Simulation summary

MACE-MPA-0 (machine-learned potential) gives PtAgCu2 (Fm-3m) an enthalpy of formation of -0.04 eV per atom.
DFT-HSE06 predicts that BeHgMgSe3 (Imm2, no. 44) has an enthalpy of formation of -0.81 eV per atom.
DFT-PBEsol gives ZrNb3C3 (R3m, no. 160) an enthalpy of formation of -0.60 eV per atom.
optB88-vdW gives SrPb4Se5 (Immm, no. 71) (remark: doubtful: it includes the strain energy of another functional's geometry) an enthalpy of formation of -0.93 eV per atom.